Calculated properties

Q: What does vdW-DF3-opt2 give for intermetallic Ag$_{2}$Al [I4/mmm]?
A: The lowest q = 0 optical phonon frequency ν$_{opt}$ (minus sign if imaginary) is 121.2 1/cm.

Q: What does vdW-DF3-opt1 give for Rb$_{2}$LaBiTe$_{2}$S$_{2}$ [P2/m] (remark: doubtful)?
A: The electron effective mass is 0.24 mₑ.

Task: estimate the AM05 result for ordered Mg$_{0.4}$Hg$_{0.2}$Zn$_{0.4}$S [R3m].
Answer: volume 21.8 Å³/atom

Task: estimate the N12 result for Al$_{2}$B$_{4}$N$_{5}$As [R3].
Answer: volume 8.8 Å³/atom

Q: What does PET-OMat-S (machine-learned potential) give for hafnium ruthenium vanadium nitride (HfRuVN$_{3}$) [Imm2]?
A: The formation enthalpy is -0.78 eV per atom.

Q: What does DFT-PBEsol give for titanium molybdenum nitride (Ti$_{3}$MoN$_{4}$) [P$\bar{6}$m2] (remark: without LO-TO splitting)?
A: The highest optical phonon frequency at Γ is 596 1/cm.

Q: What does DFT-r2SCAN give for RbScC$_{2}$S$_{4}$O$_{2}$ [P$\bar{1}$] (remark: doubtful: two programs disagree under PBEsol)?
A: The lattice parameter c is 7.545 Å.

Task: estimate the PET-OMat-S (machine-learned potential) result for ordered Hg$_{0.5}$Zn$_{0.5}$Se [Pmc2$_{1}$] (on the lattice of HgCdSe2) (remark: without LO-TO splitting).
Answer: highest optical phonon frequency at Γ 164 1/cm

Q: What does SG4 give for MgHgS2 [C2/m]?
A: The formation enthalpy is -0.70 eV per atom.

Q: What does DFT-r2SCAN give for K2SrSnTe4 [I-42m] (-0.75% uniaxial strain along [100])?
A: The lowest q = 0 optical phonon frequency ν$_{opt}$ (minus sign if imaginary) is 50.51 1/cm.

Task: estimate the DFT-PBEsol result for lithium zinc gallium oxide (LiZn$_{2}$GaO$_{4}$) [I$\bar{4}$2m] (remark: without LO-TO splitting).
Answer: highest optical phonon frequency at Γ 628 1/cm

Q: What does PET-OMat-S (machine-learned potential) give for Ti4C [I41/amd] (remark: without LO-TO splitting)?
A: The highest optical phonon frequency at Γ is 530 1/cm.